{"formula": "orthorhombic CuGaAsF", "sg": "No. 24", "xc": "DFT-PBE", "remark": "doubtful", "average of the 4 shortest interatomic distances from the F site [angstrom]": 2.512}